DFT results

| Compound | Space group | Case | Theory | Remark | Result |
|---|---|---|---|---|---|
| orthorhombic Mo₂IrAg₂Pt₃ | Pmm2 | - | r²SCAN | - | DOS within ~0.2 eV of EF 0.898 states/eV per atom |
| trigonal Pb₃Zn₃Se₄Te₂ | P3m1 | - | AM05 | - | harmonic mean of the directional hole effective masses 0.340 mₑ |
| GaSeS | Pmna | - | HSE | - | volume 24.7 Å³/atom |
| trigonal CdMg₅Te₆ | P3m1 | - | r²SCAN | - | bulk modulus B 38 GPa |
| orthorhombic CsNaBi₃ | Fmmm | - | GGA-PBEsol | - | volume 40.8 Å³/atom |
| orthorhombic C₇BrF₄N | Pna2₁ | at 4 GPa | LDA | - | harmonic mean of the directional hole effective masses 2.610 mₑ |
| monoclinic Hf₂PtS₂Se₄ | Cm | -1% uniaxial strain along [001] | MACE-MPA-0+D3(BJ) (machine-learned potential) | - | E_strained − E_unstrained 0.252 meV/atom; uniaxial stress (tension positive) -0.362 GPa |
| tetragonal CrZn | P4/nmm | on the lattice of CrAl | GGA-PBEsol | - | DOS within ~0.2 eV of EF 0.751 states/eV per atom; avg. Fermi velocity vF 2.527 10⁵ m/s |
| tetragonal Ta₄Os₂NiPdSn₄ | I4̄ | - | r2SCAN0+SOC | - | calculated minimum direct band gap 1.950 eV |
| Hg6S5Se | C222 | on the lattice of Cd6S5Se | r²SCAN | - | calculated band gap 0.00 eV |
| trigonal ordered NbWS₂.₅Se₁.₅ | P3m1 | at 3 GPa | rev-vdW-DF2 | - | DOS within ~0.4 eV of EF 0.455 states/eV per atom |
| trigonal Ta₂VSnSe₈ | P3m1 | - | PET-OMat-S (machine-learned potential) | doubtful: it includes the strain energy of another functional's geometry | formation enthalpy -0.59 eV/atom |
| MgPt5Al4 | P4/mmm | - | r²SCAN | without LO-TO splitting | highest phonon wavenumber at q = 0 (without LO–TO splitting) 337 cm⁻¹ |
| orthorhombic BaMgLa₂O₅ | Immm | - | MACE-MPA-0 (machine-learned potential) | - | volume 15.8 Å³/atom |
| tetragonal MoNi₂Cu | I4/mmm | - | GGA-PBEsol | - | formation enthalpy 0.06 eV/atom |
| ThFe2Si2 | I4/mmm | -2.4% uniaxial strain along [100] | PET-OMat-S (machine-learned potential) | - | E_strained − E_unstrained 5.756 meV/atom; uniaxial stress (tension positive) -4.818 GPa |
| CuF2 | Cmce | on the lattice of AuF2 | HSE06+D3(BJ) | - | magnetic moment 0.33 Bohr magnetons per atom |
| tetragonal CoPdCu₄Zn₆ | I4/mmm | - | PET-OMat-S (machine-learned potential) | - | elastic stiffness c44 82.27 GPa; νH 0.373; isotropic aggregate VP 4.356 km/s; S-wave velocity of the polycrystalline material 1.959 km/s; elastic Debye temperature θD 279.0 K |
| TaNb3P8 | P1 | +3.6% biaxial strain in the (001) plane | GAM | doubtful: it relaxed to a cell whose proportions differ from the given one's by over 8% | E_strained − E_unstrained 22.85 meV/atom; ⟨σ∥⟩ (tension positive) 6.759 GPa |
| Bi6O8S | R-3 | at 2.5 GPa | GGA-PBEsol | doubtful | maximum distance from Bi to its first-shell neighbors 2.483 angstrom |
| trigonal MnP₂Se₂ | P3̄m1 | - | vdW-DF-cx | - | volume 19.6 Å³/atom |
| Zr6NO | R-3 | - | GGA-PBEsol | - | volume 17.6 Å³/atom |
| 2H-barium nickel trioxide | - | -2% biaxial strain in the (11-20) plane | HSE | - | calculated minimum direct band gap 3.216 eV; E_strained − E_unstrained 8.263 meV/atom; ⟨σ∥⟩ (tension positive) -4.917 GPa |
| rhombohedral ZnAl₄P₄S | R3m | - | MVS | - | harmonic mean of the directional hole effective masses 0.508 mₑ |
| MgTe | F-43m | - | r²SCAN | - | conduction-band effective mass 0.19 mₑ |
| monoclinic Ag₂BiSbO₄ | C2 | - | RS-DDH | - | calculated band gap 2.32 eV |
| tungsten disulphide | - | 2D form, -0.5% biaxial strain in its plane | r²SCAN | - | calculated minimum direct band gap 1.995 eV |
| rhombohedral Nb₂CoAl₃ | R3̄m | - | LDA | - | calculated band gap 0.00 eV |
| trigonal BAl₂N₂As | P3m1 | - | r²SCAN | - | harmonic mean of the directional hole effective masses 0.313 mₑ; median energy of optical transitions 7.183 eV |
| tetragonal ordered MgSn₀.₅Si₀.₅N₂ | I4̄ | -4.5% biaxial strain in the (001) plane | evGW@r2SCAN | - | calculated minimum direct band gap 4.450 eV |
| CoRu2Pd | P4/mmm | - | TASK | - | DOS within ~0.2 eV of EF 1.161 states/eV per atom; avg. Fermi velocity vF 3.777 10⁵ m/s; spin polarisation in the vicinity of the Fermi level 5.03 %; largest single-site spin moment (m_max) 1.872 μ_B |
| hexagonal ZrMnGaC | P6̄m2 | - | PET-OMat-S (machine-learned potential) | without LO-TO splitting | highest phonon wavenumber at q = 0 (without LO–TO splitting) 586 cm⁻¹ |